Calculated properties

With r2SCAN-D4//ωB97X-D3(BJ), we obtain for gaseous AlMe2(NHtBu) (name: (tert-butylamido)dimethylaluminium) (remark: not checked against measurements) an IP_ad of 7.67 eV.

With r2SCAN on r2SCAN+rVV10 geometries, we obtain for the reaction Ga-O + H2O → Ga-OH + H-O of one molecule with one Ga-O bond in amorphous Ga2O3 network (one representative bond, d(Ga–O) = 1.84 Å, forming ∠Ga–O–Ga = 99° and 129°, attacked Ga bound to 5 O, leaving O to 3 Ga) (remark: the same calculation in r2SCAN+rVV10 missed its lab check on reaction energies; a learned potential made the glass; other bonds change too; the search is unsure in glasses with a metal; the attacked bond doesn't fully break) an overall reaction energy from the free gas molecule and guest-free glass to the product (negative if downhill) of -0.14 eV.

With B2GP-PLYP-D3(BJ)//ωB97X-D3(BJ), we obtain for the gas-phase dissociation Ge(CH2tBu)Cl3 → GeCl3 + CH2tBu (remark: not checked against measurements) a 0 K bond dissociation energy of 3.31 eV.

With LAK on r2SCAN geometries, we obtain for an O atom (bonded to 2 Ga and 1 Zn; 3.38 Å from the defect) at interstitial H (charge -1; as a hydroxyl; nearest metals Ga at 2.5 Å, Zn at 2.5 Å, Ga at 2.6 Å, In at 3.0 Å and Zn at 3.4 Å) in amorphous 1:3:2 indium-gallium-zinc oxide (remark: such values missed their lab check; a learned potential made the glass; metals trap two of the electrons, and in HSE06 such forms are almost never as stable as charge +1) a ¹⁷O quadrupolar coupling constant C_Q of -6.15 MHz.

Calculations on a reaction intermediate of IrF6 + Zn(C2H5)2 → Ir(C2H5)F5 + Zn(C2H5)F (ligand exchange, gas phase) (quartet, whose only reacting bonds are the old Ir-F and the new Zn-F) with ωB97X-D3(BJ) yield an Ir–F distance (bond broken in the reaction) of 1.98 Å, an Ir-F Mayer bond order (bond broken by the reaction) of 0.48, a Zn–C distance (bond broken in the reaction) of 3.83 Å, a Zn-C Mayer bond order (bond broken by the reaction) of 0.00, a distance between the Ir and C atoms that become bonded in the reaction of 4.32 Å and a MBO of the Ir–C bond that forms in the reaction of 0.00.

With rev-vdW-DF2, we obtain for TaBr5* + AlI3* -> AlBrI3* + TaBr4* on Al-terminated Al3Ta (110) (remark: this method missed its lab check; further bonds break past the saddle) an activation energy relative to the separately adsorbed reactants of 0.67 eV.

Calculations on the reaction C2H2* → 2 CH* on Mo(321) with r2SCAN+rVV10//rev-vdW-DF2 (remark: the same calculation in rev-vdW-DF2 missed its lab check) yield an ETS − EIS, with the adsorbed reactant as initial state of 1.37 eV and an ETS − E(gas-phase reactant) of -2.80 eV.

With HSE06-D3(BJ)//r2SCAN+rVV10, we obtain for the etch step (*O)GeF3 + HCl(g) → *OH + GeClF3(g) (HCl breaking the last Ge-O back bond; once the site has reacted with 2 HF; Ge in place of the reacting Si atom; the site also has a dative bond to *OH) on OH-terminated SiO2(101) (α-cristobalite, single silanols, 4.9 OH nm⁻²) (1.63 nm² slab model) (remark: not checked against measurements; a better way to the gas may need less) a desorption energy of the gas-phase product of 0.52 eV.

Calculations on the reaction MoOCl4 → MoOCl3* + Cl* on Ru(0001)-(2×2)-O (0.25 ML, hcp sites) (1.01 nm² slab cell, gas phase at 10 Pa) with transition-state theory on rev-vdW-DF2//r2SCAN+rVV10 (remark: this method missed its lab check on sticking probabilities; an upper limit; no saddle was found) yield a log₁₀ of the net reaction rate per surface site (s⁻¹) at 150 °C, side reactions ignored of 4.2, a log₁₀ of the net reaction rate per surface site (s⁻¹) at 250 °C, side reactions ignored of 4.2, a log₁₀ of the net reaction rate per surface site (s⁻¹) at 350 °C, side reactions ignored of 4.1 and a log₁₀ of the net reaction rate per surface site (s⁻¹) at 450 °C, side reactions ignored of 4.1.

With DD-r2SCAN, we obtain for Bi at the Si position in beta-trisilicon tetranitride (spin state with total moment 1 μB for defect charge 0 and 0 μB for defect charge -1, metastable form of the defect at charge 0) (remark: it has rearranged away from the named sites; one charge is never the lowest (negative U)) a (0/-) level relative to the valence band maximum of 2.37 eV and a (0/-) level's depth below the conduction band minimum of 4.58 eV.

Calculations on the reaction O-H* + MoO2Cl2 → O-MoO2Cl* + HCl (first ligand exchange) on hydroxylated wurtzite ZnO(0001) (5.6 bridging OH nm⁻²) (lateral cell area of 1.08 nm²) with r2SCAN+rVV10 (remark: the polar slab has an unscreened field) yield an interatomic distance of the newly created Mo-O bond in the reaction product of 1.75 Å.

Calculations on an O atom (neighbours In at 2.06 Å (which has 5 O), In at 2.07 Å (4 O), In at 2.19 Å (6 O); 2.23 Å from the defect) at an O vacancy (charge +1; the missing O was bonded to 2 In and 1 Ga; nearest metals Ga at 1.7 Å, In at 2.1 Å, In at 2.4 Å, Ga at 3.4 Å and Zn at 3.5 Å) in amorphous 3:1:2 indium-gallium-zinc oxide with HSE06 on r2SCAN geometries (remark: not checked against measurements; a learned potential made the glass; this form is never the stable one in HSE06) yield a ¹⁷O isotropic hyperfine coupling constant of -46.2 MHz, a principal ¹⁷O HFCC (smallest in magnitude) of -35.2 MHz, a ¹⁷O HFC tensor principal value of intermediate magnitude of -35.6 MHz and a ¹⁷O hyperfine coupling Azz (largest-magnitude principal value) of -67.9 MHz.

With transition-state theory on r2SCAN+rVV10, we obtain for the reaction Si-CH3 + CH3OH → Si-OCH3 + CH4 of one molecule with one Si-CH3 bond in hydrogenated amorphous silicon carbonitride (SiCN:H) with 39% H (modelled as Si36N22C28H54) (at one 1.86 Å bond picked as typical, with the attacked Si bonded to 3 N and 1 C, and the leaving C to 3 H and 1 Si at angles of 109°, 112° and 113° to the bond) (remark: not checked against measurements; the glass is a bond-switching model; no tunnelling or back reaction) a log₁₀ A (pre-exponential factor A in s⁻¹, with zero-point correction, 25 °C) of 12.6, a log10 rate coefficient (s⁻¹, molecule already at the bond, 400 °C) of -5.9, a log10(r/s⁻¹) for the per-bond rate r at 400 °C and an equilibrium gas pressure of 1 bar of -8.5, a log₁₀ A (pre-exponential factor A in s⁻¹, with zero-point correction, 400 °C) of 11.5, a log10 rate coefficient (s⁻¹, molecule already at the bond, 900 °C) of 1.2 and a log10(r/s⁻¹) for the per-bond rate r at 900 °C and an equilibrium gas pressure of 1 bar of -2.9.

Calculations on H interstitial defect in amorphous InGaZnO4, cooling rate = 3 K/ps (EF at the CBM, referenced to ½H2) with HSE06 (remark: a learned potential made the glass; not checked against measurements; some of its traps are shallow in r2SCAN, and may ionise in a larger cell) yield a σ(E_f) over sites, q = -1 of 0.32 eV.

Calculations on the aqueous cleavage of the B-O bond of B(OH)2-OB(OH)2 (a cluster model of B2O3) by HF (3 further explicit waters, etchant at 1 mol/L, associative path) with r2SCAN-D4/SMD//B3LYP-D4 (remark: this method missed its lab check; the change with temperature is unreliable) yield a log10 of the Eyring rate constant per bond (s⁻¹) at 80 °C and 1 M etchant of 5.2.

With PBEsol + non-self-consistent spin-orbit coupling on rescaled r2SCAN geometries, we obtain for a free-standing [111] nanowire (d = 0.47 nm) of wolfram in Im-3m, no. 229 (3 atoms per unit cell, T = 300 K, transport along the wire axis) (remark: not checked against measurements; functionals differ widely on its moments) a Sharvin conductance at a Fermi-level offset of -0.2 eV of 5.03 G₀, a Sharvin conductance at a Fermi-level offset of -0.1 eV of 6.00 G₀, a Sharvin conductance at a Fermi-level offset of +0.1 eV of 6.84 G₀ and a Sharvin conductance at a Fermi-level offset of +0.2 eV of 5.54 G₀.

With B2GP-PLYP-D3(BJ)//ωB97X-D3(BJ), we obtain for gaseous AlMe3(AsH3) (name: (arsine)trimethylaluminium) (remark: not checked against measurements) a first vertical ionization energy of 9.16 eV, an IP_ad of 8.17 eV, an adiabatic EA (anion relaxes to weakly associated fragments) of 0.34 eV and a vertical electron detachment energy of the weakly bound anionic fragment complex of 2.69 eV.

With PBEsol, we obtain for antipolar Pbca-Hf0.5Zr0.5O2 with 6.25% of the host cations replaced by cerium (on a (001) polar-phase template at -2% epitaxial strain, in its own energetically favored orientation, one Hf15Zr15Ce2O64 quasirandom configuration) (remark: not checked against measurements) an energy relative to the polar orthorhombic Pca2_1 film of -38.3 meV per formula unit.

With PBEsol, we obtain for Sn on Nb's site in Nb in Im-3m (remark: this method missed its lab check) a one third of the trace of the isotropic elastic dipole tensor, Tr(P)/3 (positive if the defect expands the lattice) of 3.2 eV.

With RPBE + transition-state theory with a kT/h prefactor, we obtain for a Si dangling bond (backed by one Ge, one O and one Si) near the interface of HfO2/SiO2 on Si0.75Ge0.25(001) strained to Si (0.6 Å into the Si0.75Ge0.25 from interface 1, the upper (001) face of Si0.75Ge0.25 against SiO2, total charge 0, reaction: Si• + H2 → Si-H + H) (remark: one path at one site in one model; the released atom ends up bonded, not free; the same calculation in HSE06 missed its lab check) a base-10 logarithm of the zero-point-corrected forward rate in s⁻¹ at 125 °C of 4.5 and a base-10 logarithm of the zero-point-corrected forward rate in s⁻¹ at 400 °C of 8.1.

Calculations on the gas-phase reaction NbMe5 + NH3 → NbMe4(NH2) + CH4 with ωB97M(2)//PBE0-D3(BJ) (remark: not checked against measurements; the barrier from the reactants' complex may be much higher) yield a ΔH^‡ at 298 K for one step, referenced to isolated reactants of 41.2 kJ mol⁻¹.

Calculations on Mo on C's site in 3C-SiC in F-43m (charge +2, Mo relaxed off the site, no free-carrier scattering) with r2SCAN + T-matrix and Boltzmann transport (remark: this method missed its lab check on dopants that give free carriers; the defect's scattering is probably a little low; may not be converged in the phonon mesh; rough, as it's largely extrapolated to long waves) yield a phonon thermal conductivity at room temperature and a defect density of 1 × 10²¹ cm⁻³ of 55.0 W/mK.

With r2SCAN + Boltzmann transport with a constant mean free path, we obtain for TaRuSi in Ima2 (r2SCAN structure, axes c < a < b) (remark: this method missed its lab check; so anisotropic that a polycrystal's value can lie far from the mean) an ordinary low-field Hall coefficient RH for B ∥ a at 295 K (negative for electrons) of -16.7 ×10⁻¹⁰ m³/C, a weak-field ordinary Hall coefficient at 295 K with the magnetic field along the b axis of -5.24 ×10⁻¹⁰ m³/C, an ordinary Hall coefficient R0 in the low-field limit (T = 295 K, H ∥ c, negative for electrons) of -3.50 ×10⁻¹⁰ m³/C and a low-field ordinary Hall constant at 295 K, averaged over field directions (positive if hole-like) of -8.50 ×10⁻¹⁰ m³/C.

With LAK on r2SCAN geometries, we obtain for a Zn atom (bonded to 3 O; to 4 O without the defect; 3.78 Å from the defect) at interstitial H (charge -1; as a hydroxyl; nearest metals Ga at 2.3 Å, Zn at 2.4 Å, Zn at 2.5 Å, Ga at 2.6 Å and In at 2.8 Å) in amorphous 1:1:2 indium-gallium-zinc oxide (remark: such values missed their lab check; a learned potential made the glass; metals trap two of the electrons, and in HSE06 such forms are almost never as stable as charge +1; includes a lasting rearrangement of the glass; the sign means little, as η is near 1) a C_Q(⁶⁷Zn) of 11.9 MHz.